Computed values

r²SCAN gives a Ge dangling bond (backed by two Ge and one Si) near the interface of SiO2 on relaxed Si0.25Ge0.75(001) (0.5 Å into the Si0.25Ge0.75 from interface 2, total charge -1, reaction: Ge-H + H in a bond of the channel → bare Ge + H2) (remark: one path at one site in one model; the bonds that change differ from those named; the same calculation in HSE06 missed its lab check) an energy of the initial state relative to the neutral dangling bond alone, H2 in the gas and an electron at the conduction edge of Si0.25Ge0.75 of -0.64 eV and an energy of the transition state relative to the neutral dangling bond alone, H2 in the gas and an electron at the conduction edge of Si0.25Ge0.75 of 0.39 eV.